Calculated properties

Q: What does ωB97M-V//ωB97X-D3(BJ) give for gaseous SiBr3I (name: tribromoiodosilane)?
A: The vertical ionization potential is 9.93 eV and the adiabatic ionization energy is 9.66 eV.

Q: What does HSE06 (relaxed in HSE06) give for one added water molecule (whole or as two hydroxyls) in amorphous In-Zn oxide (In:Zn = 5:1) (at a site beside a void where it rests at charge 0 as two hydroxyls, with O bonded to In at 2.12 Å, In at 2.12 Å, In at 2.19 Å, and O bonded to Zn at 2.13 Å, Zn at 2.15 Å, In at 2.16 Å, Fermi level at the conduction band minimum, against water vapour) (remark: a learned potential made the glass; not checked against measurements, and a related check on crystals missed; without dispersion; one site in one model)?
A: The E_f (q = 0) is -1.52 eV.

Q: What does r²SCAN+rVV10 give for the reaction O-H* + HfCl4 → O-HfCl3* + HCl at a full inhibitor layer of HCOOH (bound by HCOOH + OH* → CHO2* + H2O; 4.1 per nm²), less one molecule per cell, on amorphous SiO2 with 4.1×10¹⁴ OH/cm² (1.45 nm² supercell) (remark: one patch of a glass that a learned potential made; the slab has a lower form)?
A: The reacting H–Cl bond distance at the saddle point is 1.41 Å, the reacting Hf–O bond distance at the saddle point is 2.15 Å, the reacting O–H bond distance at the saddle point is 1.46 Å and the reacting Hf–Cl bond distance at the saddle point is 2.69 Å.

Q: What does HSE06 (partly with r²SCAN force constants) + T-matrix and Boltzmann transport give for a N atom occupying an As lattice site in cubic BAs [No. 216] (1 × 10²⁰ neutral defects per cubic centimeter) (remark: the same calculation in r2SCAN missed its lab check)?
A: The κ_lat(200 K) is 324 W/(m K), the κ_lat(400 K) is 194 W/(m K) and the κ_lat(600 K) is 151 W/(m K).

Q: What does r²SCAN give for a Cr atom occupying a Ti lattice site in osbornite (TiN) (remark: not checked against measurements)?
A: The principal value of the isotropic elastic dipole tensor, P (positive = expansive) is -1.9 eV.

Q: What does rev-vdW-DF2 give for AlH2(iPr-amd) adsorbed on Co(0001) (iPr-amd: N,N'-diisopropylacetamidinate) (remark: this method missed its lab check)?
A: The adsorption energy, with more negative values meaning stronger binding is -2.14 eV and the formation energy relative to Al(s), CH4(g), NH3(g) and H2(g) is 4.08 eV.

Task: estimate the rev-vdW-DF2 with HSE06 band edges result for interstitial Cl in InAl7N8 [Cm] (an ordered alloy, with the pure elements as reservoirs) (remark: a lower state may be missing; not converged with the cell's size; not checked against measurements).
Answer: E_form (E_F at midgap) 5.03 eV and ground-state defect charge for E_F − E_V = E_g/2 1 e

Task: estimate the TASK result for a Si dangling bond (backed by two Si and one O) with P in place of the Si near the interface of HfO2 on Si(001) (in the silicon layer, 0.6 Å away from interface 2 with HfO2, bottom (001) face) (remark: one site in one model; shallow levels aren't counted).
Answer: stable defect charge state q from VBM to CBM of Si 0.00 e

Task: estimate the ωB97M-V//ωB97X-D3(BJ) result for gaseous CH3CCl3 (name: 1,1,1-trichloroethane).
Answer: vertical ionization potential 11.14 eV

Task: estimate the RPBE on rescaled r²SCAN geometries result for an unsupported 1.11-nm-thick nanosheet with (001) faces, made of NiSi [No. 62] (16 atomic planes, both surfaces ending in Si 0.59 Å above the adjacent Ni plane as cut) (remark: this method missed its lab check on elements' work functions).
Answer: WF 4.37 eV

Task: estimate the RPBE result for Ga2O3 [No. 12] (isostructural with β-Ga2O3, b < c < a setting, β = 104°, [100] compressive loading, remaining stresses relaxed to zero) (remark: not checked against measurements).
Answer: first-peak true compressive stress of the perfect crystal 11.0 GPa and compressive engineering strain at peak stress 10.8 %

Task: estimate the r²SCAN+rVV10//rev-vdW-DF2 result for SiF(CH3)3 adsorbed on the W(110) surface (remark: the same calculation in rev-vdW-DF2 missed its lab check).
Answer: adsorption energy, with more negative values meaning stronger binding -0.70 eV and formation energy referenced to gas-phase CH4, SiH4, HF and H2 -1.44 eV

Q: What does r²SCAN+rVV10 give for the reaction AsH2C(CH3)3(g) → AsHC(CH3)3* + H* (dissociative adsorption) at two top atoms that surface each other across a trough (bare Si and bare Si) on Si(110) surface with its remaining dangling bonds terminated by H (1.25 nm² surface cell) (remark: the saddle covers only part of the step)?
A: The ZPE(TS) − ZPE(initial state of the path) is -0.02 eV and the zero-point vibrational contribution to the energy of the activated complex, relative to the separated reactants is 0.01 eV.

Task: estimate the r²SCAN result for tantalum at the coincidence-lattice interface between the (110) face of Mo and the (0001) face of Ru (solute coverage 1 atom per 1.05 nm², 15:16 coincidence cell, 24.7° rotation, Ru strained 3% and 0.9%) (remark: this method missed its lab check; an idealized interface, with no sites tried inside the Ru).
Answer: Rice-Wang strengthening energy per solute atom (positive = strengthening, negative = embrittling), solute remaining on the Mo surface 0.14 eV and change in work of separation per unit area (solute on the Mo fracture surface) 0.02 J m-2

Q: What does rev-vdW-DF2 give for CCHCHCHC adsorbed on Ru(0001) precovered with 9.8 O per nm² (1.02 nm² cell)?
A: The net charge of the adsorbed species by Bader analysis is -0.54 e, the adsorption-induced work function change is -1.01 eV and the highest harmonic wavenumber of the adsorbate is 3088 cm^-1.

Task: estimate the DD-PBE0 on r²SCAN geometries result for a single Na interstitial in amorphous sp² BN (in charge state +1, E_F = (E_VBM + E_CBM)/2, averaged over the most favourable site per cell) (remark: not checked against measurements; the glass is a bond-switching model; the glass settled further in some cells).
Answer: solution energy with a gas-phase Na atom as reference -2.67 eV